DFT results

1. calcium gold antimonide Ca₂AuSb (space group Fm3̄m): DFT-PBEsol incompressibility 51 GPa
2. Cs2Ti2O5 (space group C2/m): DFT-PBEsol incompressibility 58 GPa
3. Mg-Pt-Pd compound Mg₂PtPd (space group P4/mmm): MACE-MPA-0 (machine-learned potential) (remark: doubtful: it relaxed to a cell whose proportions differ from the given one's by over 8%) incompressibility 100 GPa
4. cesium rubidium sulfide CsRbS (space group P4₂/mmc): GAM incompressibility 15 GPa
5. hafnium yttrium boride HfYB₄ (space group Pmmm): DFT (r2SCAN) incompressibility 207 GPa
6. B₃InN₄ (space group Pm): hybrid DFT (HSE06) incompressibility 233 GPa
7. lithium barium strontium phosphide Li₃BaSr₂P₃ (space group R32): DFT-PBEsol incompressibility 44 GPa
8. PdNiSn4 (space group P4/mmm): DFT-PBEsol incompressibility 93 GPa
9. Co-Ni-Ga compound CoNi₂Ga (space group P4/mmm): MACE-MPA-0 (machine-learned potential) incompressibility 168 GPa
10. Ta-Nb-In compound Ta₂NbIn (space group P4/mmm): MACE-MPA-0 (machine-learned potential) incompressibility 162 GPa
11. calcium magnesium germanide CaMgGe (space group P6₃/mmc): SevenNet-0 (machine-learned potential) incompressibility 44 GPa
12. CuGeAsTe (space group R3m): DFT (LDA) incompressibility 67 GPa
13. ordered Rb₀.₅K₀.₅Sr₀.₇₅Ca₀.₂₅Sb (space group Fmm2): PET-OMat-S (machine-learned potential) incompressibility 15 GPa
14. In3Al2NP4 (space group Imm2): GFN1-xTB (tight binding) incompressibility 68 GPa
15. ordered Hf₀.₅Zr₀.₅GeAs (space group P4mm): SevenNet-l3i5 (machine-learned potential) incompressibility 120 GPa
16. V-Ga-Ru compound VGaRu₂ (space group P4/mmm): hybrid DFT (HSE06) incompressibility 268 GPa